r2SCAN meta-GGA predicts that monoclinic CdSnGe2O7 (No. 5) (-1% [100] uniaxial strain) has a distance from O to its farthest first-shell neighbor of 1.766 Å and a mean strain normal to the load axis of 0.359 %.
DFT (PBEsol) gives monoclinic CoMnV2O7 (No. 5) (-1.5% [010] uniaxial strain) a distance from O to its farthest first-shell neighbor of 2.259 Å and a mean strain normal to the load axis of 0.451 %.